compound; symmetry; system; experimental value; functional; remark; result
tetradymite Bi2Te2S; -; Br_Te center, substitution level 1/14; -; optB88-vdW; doubtful: it includes the strain energy of another functional's geometry; substitution energy E_sub -0.55 eV
Pd12CuSn3; P4/mmm; Bi_Sn center (site 1 of 2), substitution level 1/6; -; GGA-PBEsol; -; DOS within ~0.4 eV of EF 0.689 states/eV per atom
Cd8SeS3Te4; Pm; -; -; Stillinger-Weber (force field); -; K0 48 GPa
IrNi5PtAg; I212121; -; -; r²SCAN; doubtful; mean atomic volume 12.6 Å^3/atom
B8 magnesium telluride; -; Ge_Te center, x_Ge = 2.78%; -; PBEsol+SOC; -; "net spin magnetisation per cell 1.968 Bohr magnetons; max. atomic spin moment ms 0.405 Bohr magnetons; largest orbital moment magnitude on any atom 0.008 Bohr magnetons"
Y2Ir3Zn; R-3m; Mn_Ir center, substitution level 1/12; -; TM; -; "DOS within ~0.4 eV of EF 0.727 states/eV per atom; spin polarization around the Fermi energy -5.15 %; net spin magnetisation per cell 3.414 Bohr magnetons; max. atomic spin moment ms 3.197 Bohr magnetons"
YbPb3; Pm-3m; (111) facet, slab thickness = 8.3 Å; -; r2SCAN+SOC; doubtful: it includes the strain energy of another functional's geometry; surface energy γ 0.48 J m-2
MgCdZn6O8; Pm; neutral Cd_i center, 32-atom supercell; -; r²SCAN; -; max. displacement of host atoms 0.994 angstrom
LiSbF6 (lithium hexafluoroantimonate); R-3; -; -; PBEsol+D3(BJ); -; calculated Eg (direct) 5.234 eV
CaZrV2O8; I-4m2; -; -; BEEF-vdW; -; heat of formation -2.88 eV atom⁻¹
L21 Co2FeSi; -; Ir_Co center, substitution level 1/16; -; r²SCAN; -; "lattice parameter a 5.631 angstrom; ⟨d⟩ from the doped site to its 8 NNs 2.496 angstrom; relative change in volume per atom 1.680 %"
MgNb2S4; Pnnm; neutral Nb-on-Mg antisite, 28-atom cell, from the pure elements; -; r²SCAN; -; E_form 1.81 eV
SnO2; P-3m1; -; SnO2 (tetragonal, P42/mnm): band gap = 3.54 eV (300 K); optB88-vdW; -; calculated band gap 1.22 eV
Bi4Sb2Se4Te5; Cm; -; -; HSE06+D3; -; "lattice parameter a 20.62 angstrom; unit-cell edge length b 4.231 angstrom; c-axis lattice parameter 14.01 angstrom; theoretical density 7.111 g/cc; mean nearest-neighbour distance 2.907 angstrom; lattice parameter β (conventional cell) 129.0 deg"
KAs; P212121; (001) surface, 11.5 Å film; -; r2SCAN+D3(BJ); -; surface energy γ 0.34 J m-2
SrPd2AsP3; Imm2; -; -; r²SCAN; -; "DOS within ~0.4 eV of EF 0.228 states/eV per atom; Hill shear modulus 31.62 GPa; Young's modulus (Voigt–Reuss–Hill average) 85.16 GPa; Poisson's ratio from the Hill-averaged bulk and shear moduli 0.347; aggregate compressional wave velocity VP 4.959 km/s; speed of sound (shear waves, polycrystal) 2.403 km/s"
Ba2TiSe4; I4/mmm; (100) facet, slab thickness = 12.3 Å; -; v2-sregTM; doubtful: the cell's symmetry or starting geometry may have kept it from a lower structure; ionization energy 4.38 eV
SrGa4O7; C2/c; Se substituting for O (site 1 of 4), 1 in 14; -; HSE; -; "calculated maximum gap around the Fermi energy 2.545 eV; calculated gap between the highest occupied and lowest unoccupied levels 2.545 eV"
Zr2PdH2; I4/mmm; -; -; LDA; doubtful: it includes the strain energy of another functional's geometry; heat of formation -0.68 eV atom⁻¹
TiHf2NbC4; P2/m; neutral C vacancy (next to 3 Hf, 2 Nb and 1 Ti), 32-atom cell; -; r²SCAN; -; "avg. 1NN radial relaxation around the defect (+ outward, − inward) 0.081 angstrom; max. displacement of host atoms 0.123 angstrom"
CaMg6In4; P-6m2; Zn substituting for In (6-fold site), 1 in 12; -; GGA-PBEsol; -; DOS within ~0.4 eV of EF 0.361 states/eV per atom
V3Rh2; I4/mmm; (101) facet, slab thickness = 8.6 Å; -; GGA-PBEsol; -; work function 4.44 eV
pseudobrookite-type aluminum titanate; -; Mo_Ti center, substitution level 1/6; -; r²SCAN; -; "lattice parameter a 3.589 angstrom; unit-cell edge length b 9.376 angstrom; c-axis lattice parameter 9.733 angstrom; ⟨d⟩ from the doped site to its 6 NNs 2.026 angstrom; relative change in volume per atom 0.885 %"
CaMg5Ag2; Immm; (100) facet, slab thickness = 5.4 Å; -; AM05; -; work function 2.87 eV
Ta2Si; I4/mcm; K substituting for Ta, 1 in 16; -; GGA-PBEsol; -; substitution energy E_sub 5.66 eV
TlFeS2; C2/m; neutral Tl interstitial, 32-atom cell; -; HSE; -; "net spin magnetisation per cell 25 Bohr magnetons; max. atomic spin moment ms 3.042 Bohr magnetons"
RhCo2; Fd-3m; -; -; GGA-PBEsol; -; "DOS within ~0.4 eV of EF 1.186 states/eV per atom; max. atomic spin moment ms 1.904 Bohr magnetons"
LaRhAsO; P4/nmm; (100) facet, slab thickness = 4.1 Å; -; MACE-MPA-0 (machine-learned potential); -; surface energy γ 0.84 J m-2
UNiB4; I4/mmm; -; -; r²SCAN; -; "DOS within ~0.4 eV of EF 0.645 states/eV per atom; spin polarization around the Fermi energy 38.55 %; max. atomic spin moment ms 1.859 Bohr magnetons"
La2Pd6In; P-3m1; -; -; PET-MAD-S 1.6 (machine-learned potential); -; "c44 18.94 GPa; Poisson's ratio from the Hill-averaged bulk and shear moduli 0.377; aggregate compressional wave velocity VP 3.764 km/s; speed of sound (shear waves, polycrystal) 1.672 km/s; Debye temperature derived from elastic moduli 206.5 K"
Ta7Mo5; Cmmm; Hf substituting for Ta (next to 8 Ta), 1 in 14; -; GGA-PBEsol; -; DOS within ~0.4 eV of EF 0.849 states/eV per atom
YTi2Rh3; P4/mmm; -; -; r²SCAN; -; heat of formation -0.84 eV atom⁻¹